Computed values

Q: What does r2SCAN give for Ta4Ti2SnPb (space group C2)?
A: The average distance from Ti to its 14 nearest neighbors is 3.090 Å and the average distance from Ta to its 14 nearest neighbors is 3.080 Å.